DFT results

formula & space group & functional & remark & excess enthalpy over a mechanical mixture of C2/m Sc5GaN6 and C2/m Al5GaN6 [meV atom⁻¹] \\
\hline
monoclinic GaAl4ScN6 & Cm, #8 & r2SCAN & doubtful: it includes the strain energy of another functional's geometry & 64.53 \\